DD-RSH-CAM gives B on O's site in α-Ga2O3 [R-3c] a distance from the B atom to its nearest neighbour, Ga (charge -2) of 1.96 Å and a displacement of the B atom from the lattice site (charge -2) of 0.03 Å. hybrid DFT (HSE06) gives B at an interstitial site in zinc-blende GaSb [F4̄3m, No. 216] a distance from the B atom to its nearest neighbour, Ga (charge -1) of 2.00 Å.